Computed values

Pb₂O₃ in P2₁/c, No. 14 / r2SCAN meta-GGA / D_calc 9.82 g/cm³ / E_hull (compound itself excluded from the hull) 9 meV/atom / atomisation energy per atom 3.93 eV per atom [measured: density 10.05 g/cm³ (298 K)]
Ca₂Sr₂Sb₂O in I4/mmm, No. 139 / HSE06 hybrid DFT / calculated smallest direct band-gap energy Eg,dir 1.56 eV / D_calc 4.40 g/cm³ / E_hull (compound itself excluded from the hull) -59 meV/atom
Ga₃Pd₄Sm₂ in Cmce, No. 64 / r2SCAN meta-GGA / Drude plasma frequency calculated with r2SCAN 3.09 eV / r2SCAN resistivity of a square wire of width 8 nm at 300 K 109.6 uOhm cm / ρph(77 K) from Ziman's formula with r2SCAN 19.29 uOhm cm / Drude momentum relaxation time at T = 300 K calculated with r²SCAN 5.5 fs / temperature coefficient of resistivity (TCR) due to electron-phonon scattering at 300 K, calculated with r2SCAN 0.345 % per K / ρ_max/ρ_min over crystal directions in r2SCAN 1.13
La₂O₆S in C2/c, No. 15 / r2SCAN+rVV10 / formation energy from the elements -3.02 eV per atom
Nb₅Te₂ in I4/mmm, No. 139 / r2SCAN meta-GGA / width of the hyperbolic energy window 0.00 eV / metric chroma (C*) 3 / CIE 1976 lightness (L*) 78 / redness (a*) 0.00 / color coordinate b* 3 / minimum principal-axis plasma energy ħω_p,min 1.72 eV
ZnMg₂P₂ in P3m1, No. 156 / QSGW / smallest direct gap from quasiparticle self-consistent GW 2.57 eV
Ga₂TeS₂ in I4₁md, No. 109 / ensemble Monte Carlo (on r2SCAN's valleys corrected by HSE06) / electron drift velocity at 100 kV/cm 0.44 10⁷ cm/s
sulvanite-type TaCu₃S₄, temperature: 300, mass of: Cu, mass: 32.0 / Boltzmann equation in r2SCAN, with Cu's mass set to 32 / Tr(κph)/3 at T = 300 K from the phonon Boltzmann equation at the r2SCAN level, with one atomic species assigned a different mass 6.10 W/(m K) / largest principal value of the r2SCAN BTE lattice thermal conductivity tensor at 300 K with the mass of one element artificially altered 6.10 W/(m K) / lowest directional κL at 300 K (r2SCAN, phonon BTE, mass of one element altered) 6.10 W/(m K) / ratio of κph along the most conductive direction to that along the least conductive at 300 K with one element assigned a different mass (Boltzmann transport, r²SCAN meta-GGA) 1.00 / κ_lat (avg., isotopically pure, 300 K, r2SCAN-BTE, mass of one element modified) 6.13 W/(m K) / average phonon linewidth-to-frequency ratio at 300 K from the r2SCAN Boltzmann transport equation with the mass of one element modified 2.19 %
Zn2Ni11O13 in Immm / Boltzmann equation in r2SCAN+U / mode-averaged phonon linewidth normalized by frequency at 300 K in r2SCAN with a Hubbard U correction 1.9 %
MgCdSi2P4 in I-4 / an optimally tuned hybrid (PBE-based) / tuned fraction of short-range exact exchange 24.3 % / Wannier function spread (tuning orbital) 2.95 Å²
Sn₃Y₂Sb in I4₁/amd, No. 141 / r2SCAN+rVV10 / D_calc 6.90 g/cm³ / E_hull (compound itself excluded from the hull) 60 meV/atom / atomisation energy per atom 4.41 eV per atom / density of states at the Fermi energy 0.34 per eV per atom
Cu3AlSe4 in I-42m, temperature: 300, grain: 1 / Boltzmann equation in r2SCAN / r2SCAN Boltzmann-equation mean phonon linewidth relative to frequency at 300 K 1.17 % / r2SCAN BTE coherent share of κ_lat at 300 K 1.20 %
AgCuCdSiSe4 in I-4 / HSE06 hybrid DFT / calculated smallest direct band-gap energy Eg,dir 1.38 eV
V₂Ba₂O₇ in P1̄, No. 2 / r2SCAN meta-GGA / ε(0) 10.2 [measured: static permittivity 7 (ceramic, microwave frequency)]
Ti₂ScN₂ in R3̄m, No. 166 / phonons alone in r2SCAN, at 300 K / electron mean free path λ at 300 K (r2SCAN) 5.1 nm
SnGaCuS₄ in Imma, No. 74, temperature: 300, mass of: Ga, mass: 192.2 / Boltzmann equation in r2SCAN+rVV10, with Ga's mass set to 192.2 / Tr(κph)/3 at T = 300 K from the phonon Boltzmann equation at the r2SCAN level, with one atomic species assigned a different mass 3.99 W/(m K) / largest principal value of the r2SCAN BTE lattice thermal conductivity tensor at 300 K with the mass of one element artificially altered 4.06 W/(m K) / lowest directional κL at 300 K (r2SCAN, phonon BTE, mass of one element altered) 3.89 W/(m K) / ratio of κph along the most conductive direction to that along the least conductive at 300 K with one element assigned a different mass (Boltzmann transport, r²SCAN meta-GGA) 1.04 / κ_lat (avg., isotopically pure, 300 K, r2SCAN-BTE, mass of one element modified) 4.02 W/(m K) / average phonon linewidth-to-frequency ratio at 300 K from the r2SCAN Boltzmann transport equation with the mass of one element modified 2.81 %
Sc3Ir2In3 in P-62m / Ziman's formula (on r2SCAN's electron-phonon coupling, with PBEsol's spin-orbit correction) / temperature coefficient of resistivity (TCR) due to electron-phonon scattering at 300 K 0.358 % per K
foordite (Nb₂SnO₆) / r2SCAN meta-GGA / ion-clamped dielectric constant (r²SCAN) 6.22
Ba2CrNbO6 in P63/mmc / r2SCAN+U / atomic volume 13.5 A^3/atom
In₅P₃S₃ in Pmm2, No. 25 / r2SCAN meta-GGA / bulk elastic modulus 41 GPa
BiCa₄Br₅ in C2/m, No. 12 / G0W0 with spin-orbit coupling / calculated bandgap 2.50 eV
FeBa₂TlO₅ in Cmc2₁, No. 36 / r2SCAN+U / D_calc 6.93 g/cm³ / E_hull (compound itself excluded from the hull) 49 meV/atom
CdSiAsP in Cc, No. 9 / HSE06 hybrid DFT / calculated smallest direct band-gap energy Eg,dir 1.79 eV
Nb₃Si₂ in P4/mbm, No. 127 / r2SCAN meta-GGA / atomic volume 15.9 A^3/atom
Sc5Al2O2 in Imma, (011) surface / r2SCAN meta-GGA / electron work function 3.62 eV
Cu₅Ti in P6̄2m, No. 189, element: Ti / a learned potential, harmonic, on a structure that the potential relaxed and DFT didn't / MLIP-predicted lowest ω_opt(Γ) (< 0 if imaginary) 103 1/cm / ML-potential frequency of the top Gamma-point phonon excluding the LO shift 275 1/cm / MLIP-predicted frequency of the softest cell-doubling mode (negative for an unstable mode) 71 1/cm / frequency of the most unstable phonon mode with a machine-learned interatomic potential (negative, or 0 if all modes are stable) 0 1/cm / maximum phonon frequency (machine-learning potential) 284 1/cm / ⟨ωph⟩ (ML potential) 172 1/cm
Ga₂Ag₂TeSe₃ in C2, No. 5, temperature: 600, bands: hse06, carriers: holes, doping: 19 / AMSET without the carriers' screening of phonons (r2SCAN's bands fitted to HSE06's, without spin-orbit coupling) / AMSET-predicted Seebeck coefficient α at nh = 10¹⁹ cm⁻³ and T = 600 K 403 μV K⁻¹ / (S²σ)_max for hole doping (AMSET, T = 600 K) 11.1 μW/(cm K²) / (S²σ)_max for hole doping along the highest-PF axis (AMSET, T = 600 K) 13.1 μW/(cm K²) / p-type power factor anisotropy at 600 K (AMSET, best-axis peak over worst-axis value at the same doping) 1.4 / figure of merit zT at 600 K and optimal hole doping, using an assumed value of κl 0.45
LaSr₄Te₅ in I4/m, No. 87 / r2SCAN+rVV10 / width of the hyperbolic energy window 0.00 eV / metric chroma (C*) 12 / CIE 1976 lightness (L*) 47.9 / redness (a*) 0.00 / color coordinate b* -12 / minimum principal-axis plasma energy ħω_p,min 2.34 eV
CaCe(AsO4)2 in I-4m2 / r2SCAN+rVV10 / atomic volume 13.4 A^3/atom
In₂Sc₄O₉ in P3̄c1, No. 165 / r2SCAN meta-GGA / optical permittivity ε_opt 4.33 / lowest Γ-point optical vibrational wavenumber 88 1/cm / highest zone-centre vibrational frequency including the LO shift 692 1/cm / average frequency ω_avg of the polar lattice vibrations 315 1/cm
W₂Li₂O₇ in P1̄, No. 2 / r2SCAN meta-GGA / magnetic moment per atom 0.00 Bohr magnetons per atom
Ga₁₂BaO₁₉ in P6₃mc, No. 186 / Boltzmann equation in r2SCAN / r2SCAN BTE coherent share of κ_lat at 300 K 18.82 % / r2SCAN Boltzmann-equation mean phonon linewidth relative to frequency at 300 K 2.31 %